Simulation summary

Mg2CdNd (Fm-3m, #225) by HSE06 hybrid DFT → average volume per atom 25.5 Å³ per atom
Sn2S3Se (Ima2, #46), -2% (001) biaxial strain by GGA-PBEsol → average volume per atom 23.3 Å³ per atom